| Compound | System | Functional | Remark | Net Si growth per cycle (100 °C) [atoms/nm²] | Net Zr growth per cycle (100 °C) [atoms/nm²] |
|---|---|---|---|---|---|
| thermal atomic layer deposition of ZrSi₂ on Si-terminated ZrSi₂(021) (cell setting c < a < b) using ZrCl₄ followed by SiH₃CH₃ | doses: 10 Pa for 2 s then 100 Pa for 10 s, with 5 s purges | a mean-field microkinetic model on r2SCAN+rVV10//rev-vdW-DF2 (worse than guessing on published processes) | this model missed its lab check; saturation is unsure, as dense layers rebuild the surface; no growth of ZrSi2; that may be false, as this functional puts deposition too far uphill | 0.00 | 0.00 |